Calculated properties

| compound | symmetry | functional | remark | enthalpy of mixing ΔH_mix from the P-62m end members Ca2NiSi3 and Sr2NiSi3 [meV per atom] |
|---|---|---|---|---|
| NiCaSrSi3 | P-62m | SOGGA | doubtful: it includes the strain energy of another functional's geometry | -17.81 |